Simulation summary

Compound  Symmetry  Case  Theory  Remark  Result  observed
Br1 Sb1 Se1  P6$_{3}$mc, No. 186  -  PBEsol+D3  -  E$_{form}$ -0.60 eV per atom  -
Ga1 Mn2 Ru1  P4/mmm, No. 123  cell parameters taken from Mn$_{2}$FeGa  MS-B86bl  -  magnetic moment 1.70 μB per atom  Ga1 Mn2 Ru1 (C1b, F-43m): saturation moment per atom 0.1 μB (cubic film)
Ga4Al2P3As3  Pm  +3.6% uniaxial strain along [100]  HSE06@PBE  -  theoretical VBM–CBM gap 1.66 eV  -
In2Te  Cmcm  at 1 GPa  HLE17  -  density of electronic states g(E) within roughly 0.2 eV on either side of the Fermi level 0.349 states/eV per atom  -
Li2CdSTe  P3m1  -  DFT-PBEsol  -  directional harmonic mean hole mass ⟨1/m$_{h}$*⟩⁻¹ 0.344 mₑ  -
ZrRhPdCo  Pmmm  -  PET-OMat-S (machine-learned potential)  -  lowest Γ-point phonon frequency excluding acoustic modes (imaginary reported as negative) 129.2 cm-1  -
Ca2ZrSnS6  P21/c  -  DFT-PBEsol  -  average volume per atom 21.6 Å^3/atom  -
Ag8 Co1  I4/mmm, No. 139  -  EAM (force field)  without LO-TO splitting  highest-frequency Γ mode without LO–TO splitting 168 cm-1  -